Calculated properties

At the rev-vdW-DF2 level, VMoTe4 (P-6m2) shows a ΔE_f of -0.3 eV per atom.
According to PBEsol, InAlPSb (Pmm2) (-3% uniaxial strain along [001], other dimensions held) has an energy relative to the unstrained structure of 6.537 meV per atom and a uniaxial stress σ (positive in tension) of -2.594 GPa.
According to HSE06@PBE, BeZnO2 (Pmn21) (-2% biaxial strain in the (001) plane) has a computed band gap E_g of 4.1 eV.
At the GFN1-xTB (tight binding) level, AlB3N3P (Imm2) shows a cell volume per atom of 11 Å^3/atom.
At the MACE-MPA-0 (machine-learned potential) level, Ga2NP (P3m1) shows a cell volume per atom of 16 Å^3/atom.
Experimentally, MgTiO3 (geikielite, R-3) has a band gap of 3.7 eV. At the GW (G0W0@PBE) level, MgTiO3 (P4mm) shows a computed band gap E_g of 4.6 eV.
According to HSE06, SrPbZr2O6 (P4/mmm) (using the SrPbTi2O6 cell parameters) has a computed direct band gap of 4.827 eV.
At the PBE level, InGaN2 (R3m) shows a cell volume per atom of 14 Å^3/atom.
According to MACE-MPA-0+D3(BJ) (machine-learned potential), InGaTe2 (R3m) has a bulk modulus K of 27 GPa.
At the PBE+SOC level, alpha-WC shows a N(E) within ~0.2 eV of E_F of 0.154 states/eV per atom and a ⟨v_F⟩ of 4.644 10⁵ m/s.
At the r2SCAN+D3(BJ)-ATM level, Al4B4N4As3P (P-6m2) (under biaxial strain of +1.5% in the (0001) plane) shows an energy relative to the unstrained structure of 11.85 meV per atom and a direction-averaged in-plane stress σ_ip (positive for tension) of 7.846 GPa.
According to LDA, L10 NiCu (-0.5% uniaxial deformation along [110]) has a unit-cell edge length a of 2.436 Å, a c lattice constant of 3.514 Å, a D_calc of 9.733 g/cm^3, a mean distance to the closest neighbouring atom of 2.436 Å, a shortest Ni–X distance (X in the first shell) of 2.436 Å and a distance from Ni to its farthest first-shell neighbor of 2.465 Å.
At the r2SCAN level, TiVO4 (Pmc21) shows a N(E) within ~0.4 eV of E_F of 0.130 states/eV per atom, a degree of spin polarisation around E_F of 96.24 % and a largest local magnetic moment (spin contribution) of 0.777 Bohr magnetons.
In experiments on BaTiO3 (P4mm), the electron mass is 6.5 m_e (n-type). According to MS2, tetragonal BaTiO3 (P4mm) has an effective mass of electrons of 0.68 m_0.
According to PBE, TeSe5 (C2) (pressurized to 4.5 GPa) has a distance from Se to its farthest first-shell neighbor of 2.684 Å and a volume change of -18.83 %.
At the PBE+U level, Ca4Mn2O7 (Cmce) shows a unit-cell edge length a of 12.32 Å, a lattice parameter b of 5.408 Å and a c lattice constant of 10.09 Å.